Calculated properties

When a Sb dopant on a vanadium site (Sb$_{\mathrm{V}}$) (site 1 of 2) in V$_{2}$W$_{2}$S$_{7}$Se (P1) (sublattice concentration 1/4) is calculated with PBEsol+DMFT, the highest long-lived on-site d-electron moment in the paramagnetic (PM) phase is 0.631 μB and the maximum instantaneous local moment of a d shell is 1.878 μB.
We ran HSE06 on AgCoHf$_{4}$ (P4/mmm) (remark: doubtful: it includes the strain energy of another functional's geometry) and found that its ΔE$_{f}$ is -0.18 eV/atom.